NH3 precursor or reactant on a fluorinated hexagonal wurtzite ZnO(10-10) surface with 11.9 fluorine atoms per nm², molecularly adsorbed at 0.75 per nm² / RPBE-D3//r2SCAN+rVV10 (remark: not checked against measurements; the surface is metastable, as it has a lower form; a bond of the surface opens) / E_slab+ads − E_slab − E_ads,free -1.29 eV